DFT results

We ran HSE06 on N at an interstitial site (Nᵢ) in bixbyite indium(III) oxide (space group Ia3̄) (charge +1, spin 1, about C1 symmetry, nucleus: In with 5 O at 2.07 to 2.22 Å and 1 N at 2.42 Å, 2.42 Å from the atom with the most spin) (remark: the isotropic part lacks core polarization) and found that its isotropic ¹¹⁵In hyperfine coupling a is 17.4 MHz and its axial ¹¹⁵In hyperfine coupling b (A∥ = a + 2b) is 7.87 MHz.

We ran PBEsol on HSE06 geometries on a pair made of Ga on the Zn site and a Zn vacancy (GaZn–VZn) in IGZO (space group P2/m) (Ga and Zn ordered in rows, charge 0, spin 1/2, about Cs symmetry, nucleus: In with 6 O at 2.13 to 2.24 Å, 2.22 Å from the atom with the most spin, mean of 2 alike) (remark: this charge is never the stable one; the isotropic part lacks core polarization) and found that its isotropic ¹¹⁵In hyperfine coupling a is -134 MHz and its axial ¹¹⁵In hyperfine coupling b (A∥ = a + 2b) is 0.95 MHz.